[r²SCAN on r²SCAN+rVV10 geometries] CH3-terminated amorphous SiO2 (4.1 Si-CH3 nm⁻²), surface C atom (bonded to 3 H, and to C of the adsorbate; 0.2 Å above the adsorbate-free surface's top heavy atom) beside reacted 2,2,6,6-tetramethyl-3,5-heptanedione (enol) (turned into C12H23O2 (with CH3 from the slab, on Si)), areal coverage of 0.34 per square nanometer (remark: one small patch, and a learned potential made the glass; other products may be lower): ground-state Bader charge of C = 0.00 e, q_Bader(C) with the core hole (hole charge included) = -1.08 e